Compound	Case	Method	Remark	log10 k at 100 °C (high-pressure limit, k in cm³ molecule⁻¹ s⁻¹)	log10 k at 200 °C (high-pressure limit, k in cm³ molecule⁻¹ s⁻¹)	log10 k at 300 °C (high-pressure limit, k in cm³ molecule⁻¹ s⁻¹)	log10 k at 400 °C (high-pressure limit, k in cm³ molecule⁻¹ s⁻¹)
gas-phase conversion of Ga(CH3)2(OH) to Ga(CH3)(OH)2 via protonolysis by H2O with release of CH4	-	transition-state theory with Eckart tunneling on r2SCAN-D4//ωB97X-D3(BJ)	the same calculation in ωB97M-V missed its lab check on rates	-18.6	-17.6	-16.9	-16.3
vapor-phase ligand metathesis of AlH2(CH3) with SiH4 giving AlH3 and SiH3CH3	-	transition-state theory with Eckart tunneling on ωB97M-V//ωB97X-D3(BJ)	not checked against measurements	-27.2	-24.3	-22.3	-20.9
gas-phase abstraction MoH2(EtCp)2 + CH3 → MoH2(cyclo[C(CHCH3)CHCHCHCH])(EtCp) + CH4	-	transition-state theory with Eckart tunneling on ωB97M-V//ωB97X-D3(BJ)	not checked against measurements	-18.0	-17.2	-16.5	-16.0
gas-phase reaction Ru(C2H5)Cp(CO)2 + Si(CH3)(OSiH3)3 → Ru(C2H5)(CH3)(CO)2 + Si(OSiH3)3(cyclo[CHCHCHCHCH])	second reactant: a molecular model of a methyl; surface modeled: a low-k organosilicate	transition-state theory with Eckart tunneling on PBE0-D3(BJ)//ωB97X-D3(BJ)	not checked against measurements; another of the model's groups binds in the highest saddle, which may lie too low; part of the path wasn't followed, so the barrier may be higher	-53.9	-46.2	-41.1	-37.5
vapor-phase ligand metathesis of RhF6 with Ga(CH3)3 giving Rh(CH3)F5 and Ga(CH3)2F	-	transition-state theory with Eckart tunneling on ωB97M-V//ωB97X-D3(BJ)	not checked against measurements; in ωB97M-V at 300 °C it's limited by collisions, so only an upper bound; one step's saddle wasn't found in DFT; overstated, as the saddle lies below the reactants; the pair may be trapped as a complex	-9.6	-9.5	-9.5	-9.5
vapor-phase ligand metathesis of NiCl2 with SiH2I2 giving NiClI and SiH2ClI	-	transition-state theory with Eckart tunneling on r2SCAN-D4//ωB97X-D3(BJ)	not checked against measurements	-14.9	-14.7	-14.6	-14.5
the gas-phase protolysis Al(C2H5)(CH3O)2 + CH3OH → Al(CH3O)3 + C2H6	-	transition-state theory with Eckart tunneling on ωB97M-V//ωB97X-D3(BJ)	this method missed its lab check on rates; overstated, as the saddle lies below the reactants	-13.3	-13.6	-13.7	-13.8
gas-phase oxidative addition Pt(CH3)2(cod) + CH3CH2I → Pt(C2H5)(CH3)2(cod)I	cod: 1,5-cyclooctadiene	transition-state theory with Eckart tunneling on PW6B95-D3(BJ)//ωB97X-D3(BJ)	the same calculation in ωB97M-V missed its lab check on rates; may be far slower at low pressure; backside and radical paths weren't searched	-35.4	-31.1	-28.3	-26.3